Computed values

## orthorhombic Mg$_2$TaN$_3$(010) surface (Cmc2$_1$)
r2SCAN results
ΔE$_{ads}$(NH$_3$) with the XC functional of this run: -2.12 eV